First-principles data

[GGA-PBEsol] lithium niobite (LiNbO2), +2.4% biaxial strain in the (11-20) plane (remark: without LO-TO splitting): top optical phonon = 686 cm-1
[r2SCAN meta-GGA] Mg2Te5Zn3 (Imm2): energy of formation = -0.75 eV/atom
[HSE06 hybrid DFT] In4N5Sc (I-4m2): calculated smallest direct gap = 1.239 eV, hole mass (harmonic mean over directions) = 0.657 m_e
[GGA-PBEsol] Ge4TaV (C2/m): lowest optical phonon at the zone centre (negative if imaginary) = 132.8 cm⁻¹
[r2SCAN meta-GGA] AlC2 (P6/mmm), on the lattice of AlB2: density of states within about 0.2 eV of the Fermi level = 0.378 states/eV per atom, mean Fermi velocity = 9.476 10⁵ m/s
[GFN1-xTB (tight binding)] CSi3 (Imm2): volume = 16.2 Å³/atom
[optB86b-vdW] AuAgIn4 (P4/mmm): density of states within about 0.2 eV of the Fermi level = 0.354 states/eV per atom
[evGW0@PBEsol] BeCN2 (I-42d), at 12 GPa: calculated smallest direct gap = 6.872 eV